Calculated properties

1. rhombohedral La2Ag12Al5 intermetallic (space group R-3m, rhombohedral): DFT-r2SCAN hyperbolic window width 0.00 eV, absorptive part ε2 of the interband dielectric function averaged from 800 to 2500 nm 51